Computed values

crystal	functional	remark	0 K thermochemical limit for the reaction [eV]
gas-phase dissociative electron attachment e⁻ + CoCp(N2) → CoCp⁻ + N2	CCSD(T)//ωB97X-D3(BJ)	not checked against measurements; some of this molecule's thresholds have a large triples correction; a structure keeps a stray imaginary mode	0.29